Simulation summary

## an N dangling bond (backed by two Si) with S in place of the N near the interface of SiO2 on Si3N4, 4.4 Å into the amorphous Si3N4 from interface 1
HISS results
remark: one site in one model; the glass itself may hold the carrier; the same calculation in HSE06 missed its lab check
defect level (+2/0) above E_V of a-Si3N4: 0.60 eV